[HSE06] orthorhombic PbZn2SnSe4 in Pmmm, lattice parameters set to PbZn2SnS4 values: theoretical band gap = 0.00 eV
[r2SCAN] Ga3Al2N3P2 in Cm: theoretical band gap = 0.56 eV
[r2SCAN] tetragonal Mn5Ga2Al in I4/mmm (remark: not the ground state; doubtful: it relaxed to a cell whose proportions differ from the given one's by over 8%): theoretical band gap = 0.00 eV
[r2SCAN] AuSn in Cmmm: theoretical band gap = 0.00 eV; vs experimental value: AuSn (B8_1, P63/mmc): band gap 0 eV (a metal, no gap)
[WC] tetragonal LiSr2AuO4 in P4/mmm, (001) biaxial strain, ε = -2%: theoretical band gap = 1.30 eV
[PBE0-1/3] triclinic C6H14N4O4S2 in P-1, under an applied pressure of 1 GPa: theoretical band gap = 5.08 eV
[HSE06] orthorhombic CrIr2 in Cmcm: theoretical band gap = 0.00 eV
[OFR2] TiPdGe in Pnma, at 20 GPa: theoretical band gap = 0.00 eV